First-principles data

PdYZn [P-62m], (11-21) face by r²SCAN -> surface formation energy 1.2 J/m^2
GeTa₂V₃ [P6₃/mmc], (11-20) face by r²SCAN -> surface formation energy 2.5 J/m^2
Nb₂O₈TiZn [P2], (11-1) face by r²SCAN -> surface formation energy 1.0 J/m^2
defect chalcopyrite Al₂CdTe₄ [I-4], (102) face by r²SCAN -> surface formation energy 0.4 J/m^2
Cu₃O₆Ru [R-3], (10-11) face by r²SCAN -> surface formation energy 1.0 J/m^2
Cl₅K₂Tb [Pnma], (210) face by r²SCAN -> surface formation energy 0.2 J/m^2
AlGaSb₂ [P-4m2], (211) face by r²SCAN -> surface formation energy 0.7 J/m^2
Ge₂Mg₂P₃Sb [C2], (31-1) face by r²SCAN (remark: may be polar) -> surface formation energy 0.8 J/m^2
Ge₃O₈Zn₂ [P4₃32], (210) face by r²SCAN -> surface formation energy 1.2 J/m^2
B₄Co₁₉Si₈ [C2], (11-2) face by r²SCAN -> surface formation energy 2.3 J/m^2
Tl2SnO3 [Pnma], (001) surface by r²SCAN -> surface formation energy 0.3 J/m^2
S₃Sb₂ [Pnma], (101) face by r2SCAN+rVV10 -> surface formation energy 0.3 J/m^2